Computed values

amorphous HfO2 with 6.7 × 10¹⁴ F atoms/cm², reaction [C6H6N]H* + Ru(EtCp)2 → [C6H6N]Ru(EtCp)* + EtCpH (Ru(EtCp)2 = bis(ethylcyclopentadienyl)ruthenium) at a full inhibitor layer of aniline (bound by aniline → aniline*; 3.3 per nm²), less one molecule per cell,, 1.19 nm² cell, gas at 10 Pa by transition-state theory on HSE06-D3(BJ)//r2SCAN+rVV10 (remark: not checked against measurements; an unconfirmed saddle; one patch of a glass that a learned potential made; other bonds change too; the slab has a lower form; with estimated vibrations) => log10 of the net turnover frequency in s⁻¹ at 150 °C, neglecting competing reactions -27.5, log10 of the net turnover frequency in s⁻¹ at 250 °C, neglecting competing reactions -22.4, log10 of the net turnover frequency in s⁻¹ at 350 °C, neglecting competing reactions -19.0
bare TiN(100), reaction Mo(CO)6 → Mo(CO)5* + CO* at a full inhibitor layer of butylphosphonic acid (bound by BuPO3H2 → PC4H10O3* + ½ H2; 5.6 per nm²), less one molecule per cell,, 1.78 nm² cell, gas at 10 Pa by transition-state theory on rev-vdW-DF2//r2SCAN+rVV10 (remark: not checked against measurements; a surface atom is drawn up, over an unknown barrier; from a constrained structure, not a true saddle; its electronic state is in doubt; the final products' energy is unknown; with estimated vibrations) => log10 of the net turnover frequency in s⁻¹ at 150 °C, neglecting competing reactions -71.6, log10 of the net turnover frequency in s⁻¹ at 250 °C, neglecting competing reactions -58.3, log10 of the net turnover frequency in s⁻¹ at 350 °C, neglecting competing reactions -49.3
bare W(110), reaction C4H9S* + H2 → BuSH + H* at a full inhibitor layer of butanethiol (bound by BuSH → C4H9S* + ½ H2; 6.1 per nm²), 1.48 nm² cell, gas at 10 Pa by transition-state theory on optB88-vdW//r2SCAN+rVV10 (remark: r2SCAN+rVV10 missed its lab check on layers' densities and losses; a higher saddle may lie on the way; a lower path may exist; the loss may only thin the layer) => log10 of the net turnover frequency in s⁻¹ at 150 °C, neglecting competing reactions -19.8, log10 of the net turnover frequency in s⁻¹ at 250 °C, neglecting competing reactions -14.4, log10 of the net turnover frequency in s⁻¹ at 350 °C, neglecting competing reactions -10.8, log10 of the net turnover frequency in s⁻¹ at 450 °C, neglecting competing reactions -8.3
Ru (0001), bare, reaction C3H7O* + H2O → iPrOH + OH* at a full inhibitor layer of isopropanol (bound by iPrOH → C3H7O* + ½ H2; 3.8 per nm²), 1.57 nm² cell, gas at 10 Pa by transition-state theory on rev-vdW-DF2//r2SCAN+rVV10 (remark: r2SCAN+rVV10 missed its lab check on layers' densities and losses; a lower path may exist; a structure isn't fully relaxed; includes a rearrangement of the surface; the loss may only thin the layer) => log10 of the net turnover frequency in s⁻¹ at 150 °C, neglecting competing reactions -1.2, log10 of the net turnover frequency in s⁻¹ at 250 °C, neglecting competing reactions -0.8, log10 of the net turnover frequency in s⁻¹ at 350 °C, neglecting competing reactions -0.5, log10 of the net turnover frequency in s⁻¹ at 450 °C, neglecting competing reactions -0.3
Cu (111), bare, reaction SiH3(NSi2H6) → SiH3* + NSi2H6* at a full inhibitor layer of butanethiol (bound by BuSH → C4H9S* + ½ H2; 6.1 per nm²), 1.48 nm² cell, gas at 10 Pa by transition-state theory on r2SCAN+rVV10 (remark: not checked against measurements; an inhibitor lifts off the surface, over an unknown barrier; from a constrained structure, not a true saddle; includes a rearrangement of the surface; the final products' energy is unknown; the inhibitors move aside, over an unknown barrier; with estimated vibrations) => log10 of the net turnover frequency in s⁻¹ at 150 °C, neglecting competing reactions -42.1, log10 of the net turnover frequency in s⁻¹ at 250 °C, neglecting competing reactions -34.4, log10 of the net turnover frequency in s⁻¹ at 350 °C, neglecting competing reactions -29.2
amorphous SiO2 surface with an OH density of 4.1 nm⁻², reaction O-[C4H12NSi]* + HfCl4 → O-HfCl3* + [C4H12NSi]Cl at a full inhibitor layer of bis(dimethylamino)dimethylsilane (bound by SiMe2(NMe2)2 + H* → SiC4H12N* + C2H7N; 2.1 per nm²), 1.45 nm² cell, gas at 10 Pa by transition-state theory on ωB97M-V//r2SCAN+rVV10 (remark: not checked against measurements; from a constrained structure, not a true saddle; one patch of a glass that a learned potential made; other bonds change too; the slab has a lower form; with estimated vibrations) => log10 of the net turnover frequency in s⁻¹ at 250 °C, neglecting competing reactions -1.4, log10 of the net turnover frequency in s⁻¹ at 350 °C, neglecting competing reactions -1.1
amorphous Al2O3 surface with an OH density of 7.2 nm⁻², reaction [C2H3O2]* + MoO2(acac)2 → acac* + [C2H3O2]MoO2(acac)* (MoO2(acac)2 = bis(acetylacetonato)dioxomolybdenum) at a full inhibitor layer of acetic acid (bound by AcOH + OH* → C2H3O2* + H2O; 5.4 per nm²), less one molecule per cell,, 1.11 nm² cell, gas at 10 Pa by transition-state theory on rev-vdW-DF2//r2SCAN+rVV10 (remark: not checked against measurements; from a constrained structure, not a true saddle; one patch of a glass that a learned potential made; the product can fall back, so it assumes a further step that takes 1 s; the reference layer relaxed to a lower form; the slab has a lower form; with estimated vibrations) => log10 of the net turnover frequency in s⁻¹ at 150 °C, neglecting competing reactions -27.8, log10 of the net turnover frequency in s⁻¹ at 250 °C, neglecting competing reactions -25.8, log10 of the net turnover frequency in s⁻¹ at 350 °C, neglecting competing reactions -24.5